With rVV10, we obtain for neutral v(S) (site 4 of 4) in CaGe₃S₄ [No. 6] (vs. pure elements, 32 atoms/cell) a defect formation energy of 2.50 eV.

With EAM (force field), we obtain for the (11-20) surface plane of Pd₂CuAl₃ [No. 164] (film thickness 8.5 Å) a specific surface energy of 1.08 J m⁻².

With DFT (r2SCAN), we obtain for the (100) surface plane of HgP₂ [No. 33] (film thickness 19.6 Å) a theoretical minimum direct band gap of 1.660 eV.

Calculations on Ru(In) in B2 PdIn (1 in every 16 substituted) with DFT-PBEsol yield an energy of substitution of 2.15 eV.

Calculations on the (10-10) surface plane of Fe₆Co₅Ni [No. 164] (film thickness 3.4 Å) with hybrid DFT (HSE06) yield a total magnetic moment per atom of 2.48 Bohr magnetons per atom.

With DFT-PBEsol, we obtain for the (010) surface plane of NiBi₃ [No. 62] (film thickness 8.2 Å) an electron work function of 4.17 eV.

Calculations on Au₃Al₃SeS₅ [No. 8] with DFT-PBEsol yield a volume of 19.6 Å3/atom.

Calculations on the (111) surface plane of vacancy-ordered double perovskite Cs₂SnBr₆ (film thickness 12.5 Å) with DFT-PBEsol yield an electron affinity (EA) of 4.74 eV.

Calculations on the (11-20) surface plane of GeSi₆C [No. 160] (film thickness 9.2 Å) with hybrid DFT (HSE06) (remark: doubtful: it includes the strain energy of another functional's geometry) yield a specific surface energy of 1.34 J m⁻².

Calculations on Co(Ta) (4-fold site) in Ta₅B₂P [No. 69] (1 in every 20 substituted) with DFT (r2SCAN) yield an energy of substitution of 0.69 eV.

With MACE-MPA-0 (machine-learned potential), we obtain for Fe₇Co [No. 139] (remark: without LO-TO splitting) a highest-frequency Γ mode without LO–TO splitting of 264 1/cm.

With r2SCAN-L, we obtain for In substituting for Pd (next to 7 Al, 1 Hf and 6 Pd) in HfPd3Al2 [P-3m1] (1 in 18) an electronic DOS in a window of about ±0.4 eV centered on the Fermi energy of 0.464 states/eV per atom.

Calculations on Pb(Cu) in BeCu₂SiS₄ [No. 121] (1 in every 10 substituted) with optB86b-vdW (remark: doubtful) yield a net magnetic moment of the simulation cell (spin only) of 0.156 μ_B and a largest atomic spin magnetic moment of 0.026 μ_B.

Calculations on V4Se3S [Pm] with DFT (r2SCAN) yield a ΔH_f of -0.75 eV atom⁻¹.

With r2SCAN+SOC, we obtain for neutral v(Ca) (next to 6 Ca and 6 Sr) in Sr₂Ca₄La [No. 156] (cell size N_atoms = 28) an electronic DOS in a window of about ±0.4 eV centered on the Fermi energy of 1.335 states/eV per atom.

Calculations on the (10-10) surface plane of WRh₃ [No. 194] (film thickness 9.4 Å) with hybrid DFT (HSE06) yield an electronic DOS in a window of about ±0.2 eV centered on the Fermi energy of 0.596 states/eV per atom.

Calculations on a neutral Si vacancy in α-cristobalite SiO2 [P41212] (24-atom cell) with GW (G0W0 from r2SCAN) (remark: doubtful) yield a theoretical maximum gap around the Fermi energy of 3.208 eV. In the lab, undoped SiO2 (amorphous) shows a band gap of 8.8 eV (photoconductivity threshold taken as the gap).

With DFT (r2SCAN), we obtain for a (010) film of ZrRuIn (~12 Å slab cut parallel to {001} of the tetragonal parent structure, with Cd occupying the outermost In sites) an electronic DOS in a window of about ±0.2 eV centered on the Fermi energy of 0.744 states/eV per atom.

With r2SCAN+D3(BJ), we obtain for a sheet of N₂S₃Cl₂ [No. 4] (N = 2 layers) an electron effective mass m* of 0.95 m₀.

Calculations on Pt(Co) in Fe₃CoP₄ [No. 6] (1 in every 4 substituted) with DFT (r2SCAN) (remark: doubtful: the average over energy may be far from the value at the Fermi level itself, and can even change the other way) yield a spin polarization near E_F of 10.35 %.

Calculations on La(Sr) in SrCoGa₅ [No. 123] (1 in every 4 substituted) with r2SCAN+SOC yield an energy of substitution of -1.30 eV.

Calculations on the (010) surface of Mg4La2PtCu [Amm2] (8.7 Å film) with DFT-PBEsol yield an electron work function of 3.29 eV.

Calculations on As substituting for S (next to 3 Mo) in TiMo3S2Se6 [Cm] (1 in 4) with r2SCAN+SOC yield an electronic DOS in a window of about ±0.4 eV centered on the Fermi energy of 0.409 states/eV per atom.

Calculations on the (100) surface of NbRuNiAl [I-4m2] (6.0 Å film) with r2SCAN+rVV10 yield an electron work function of 4.38 eV.